Simulation summary

1. Ca4YSe5 (I4/m), (110) surface, 13.0 Å film: HSE06 hybrid DFT (remark: doubtful: it includes the strain energy of another functional's geometry) specific surface energy 0.64 J/m²
2. K2VBr6 (C2/m), (001) surface, 5.9 Å film: r2SCAN+D3(BJ)-ATM specific surface energy 0.14 J/m²
3. NiCu3(001) (Pmmn), 12.9 Å film: DFT (PBEsol) specific surface energy 1.83 J/m²
4. Sc4Ag2ZnGa (R-3m), (11-20) surface, 4.7 Å film: r2SCAN+SOC (remark: doubtful: it includes the strain energy of another functional's geometry) specific surface energy 1.33 J/m²